DFT results

cubic Co3ScC (Pm-3m, no. 221) by PBEsol (remark: doubtful) -> mean density of states in a window of roughly ±0.2 eV centred on EF 0.384 states/eV per atom
rhombohedral Ta2NbTi2C5 (R3m, no. 160), external pressure of 1.5 GPa by PBEsol -> mean density of states in a window of roughly ±0.2 eV centred on EF 0.302 states/eV per atom
hexagonal NbCu2N2Br (P-6m2, no. 187), +1.5% (10-10) biaxial strain by LDA -> mean density of states in a window of roughly ±0.2 eV centred on EF 0.719 states/eV per atom, energy relative to the unstrained structure 5.183 meV/atom, half-trace of the in-plane stress tensor (compression negative) 4.336 GPa
Heusler Pd2MnGe (Fm-3m, no. 225) by PBE -> mean density of states in a window of roughly ±0.2 eV centred on EF 0.489 states/eV per atom, Fermi velocity averaged over the Fermi surface 5.700 10⁵ m/s, spin polarisation in the vicinity of the Fermi level -11.56 %, maximum spin magnetic moment on a single atom 3.814 μB
cubic Ni2CoMo (F-43m, no. 216) by BLYP -> mean density of states in a window of roughly ±0.2 eV centred on EF 1.157 states/eV per atom, Fermi velocity averaged over the Fermi surface 1.891 10⁵ m/s, spin polarisation in the vicinity of the Fermi level 20.89 %, maximum spin magnetic moment on a single atom 0.699 μB
rock salt InP by rSCAN -> mean density of states in a window of roughly ±0.2 eV centred on EF 0.493 states/eV per atom, Fermi velocity averaged over the Fermi surface 7.107 10⁵ m/s, G_VRH 42.49 GPa, polycrystalline Young's modulus (Hill) 109.3 GPa, energy relative to zinc blende 284.9 meV/atom [experimental value: InP (F-43m): shear modulus = 33 GPa, Young's modulus = 89 GPa]
orthorhombic CuGeO2 (Cmc21, no. 36), -2% (001) biaxial strain by PBE -> mean density of states in a window of roughly ±0.2 eV centred on EF 0.326 states/eV per atom, energy relative to the unstrained structure 7.447 meV/atom, half-trace of the in-plane stress tensor (compression negative) -4.783 GPa
ScGe2InTe5 (P3m1), at 4 GPa by LDA -> mean density of states in a window of roughly ±0.2 eV centred on EF 0.431 states/eV per atom